First-principles data

* Ga6P2AsSb3 (P3m1), -1% biaxial strain in the (0001) plane: DFT (LDA) calculated electronic band gap 0.00 eV
* AlSeCl (Pmmn), at 1.5 GPa: TASK calculated electronic band gap 2.62 eV
* orthorhombic Hf2CoPd3Ge3 (Amm2, No. 38), at the lattice parameters of Ti2CoPd3Ge3: DFT-HSE06 calculated electronic band gap 0.00 eV
* Cu4Hg2SiGeS4Se4 (P1), at 8 GPa: DFT-PBEsol calculated electronic band gap 0.57 eV